| crystal | symmetry | method | result |
|---|---|---|---|
| Ag3SbS4 | #121 | r²SCAN shifted to the HSE06 gap | index of refraction at 589 nm for light polarized perpendicular to the c-axis 3.17; n (E ∥ c, λ = 589 nm) 3.16 |
| CoPdPt2 | #166 | r²SCAN | minimum Co–Pt interatomic distance 2.61 Å; shortest Pd–Pd distance 2.73 Å |
| Sr6AgIn3 | #11 | r²SCAN | average Bader volume of Sr 24.6 Å³; average Bader volume of Ag 50.7 Å³; average Bader volume of In 52.3 Å³ |
| Cs3Ge2Br3Cl4 | Imm2 | HSE | computed direct band gap 1.76 eV; computed Eg (with SOC) 1.74 eV |